DFT results

HSE06 on r2SCAN geometries run on amorphous InGaZnO4 of low density (4.75 g/cm³), O atom (bonded to 1 In, 1 Ga and 2 Zn; 3.79 Å from the defect) at interstitial H (charge +1; as a hydroxyl; nearest metals In at 2.6 Å, In at 2.6 Å, In at 3.0 Å, Ga at 3.0 Å and Zn at 3.3 Å) (remark: such values missed their lab check; a learned potential made the glass) finished: electric quadrupole coupling constant C_Q of the O-17 nucleus = 3.02 MHz